According to DFT-HSE06, a defect pair of a B vacancy and B-site Si in h-BN (P6_3/mmc) (at the measured lattice, charge -3, spin 1/2, about C1 symmetry, nucleus: B with 4 N at 1.54 to 1.57 Å, 2.94 Å from the atom with the most spin) has a C_Q(¹¹B) of 0.29 MHz, a nuclear quadrupole coupling asymmetry η of 0.52, a local spin population from Voronoi analysis of 0.024 electrons, an integrated s spin density inside the atomic PAW sphere of 0.005 electrons and a p-projected spin magnetization within the atom's PAW sphere of 0.017 electrons.